tetragonal Ti3RePt in I4mm, tetragonal by PBEsol -> bulk modulus 199 GPa
Zn4NiO5 in R3m by r2SCAN+U -> bulk modulus 150 GPa
triclinic MgSc2WTe6 in P-1, triclinic by r2SCAN+rVV10 -> volumetric mass density 6.10 g/cc, decomposition energy ΔEd (compound minus competing phases) 52 meV per atom, cohesive energy 4.28 eV atom⁻¹, electronic density of states at the Fermi level N(EF) 0.12 per eV per atom
orthorhombic Cr2FeP3 in Pnma, orthorhombic by r2SCAN -> largest atomic magnetic moment 2.11 μ_B, μ_0M_s 0.00 T, abs((N_↑ − N_↓)/(N_↑ + N_↓)) at EF 0.00 %, energetic preference for ferromagnetism over the lowest-lying alternative ordering -36 meV per magnetic atom
rhombohedral Ag2AlIO6 in R3, rhombohedral by r2SCAN+rVV10 -> bulk modulus 120 GPa
tetragonal CuFeNbO6 in P42nm, tetragonal by r2SCAN+U (remark: the magnetic order is undecided) -> total magnetic moment per atom 0.0 μB per atom
tetragonal FeF3 in I-4, tetragonal by r2SCANh -> total magnetic moment per atom 0.0 μB per atom
AlPO4 in R3c by r2SCAN -> formation enthalpy -2.8 eV atom⁻¹ [measured: AlPO4 (phase not stated): formation enthalpy = -1733.8 kJ/mol (single crystal, 298 K)]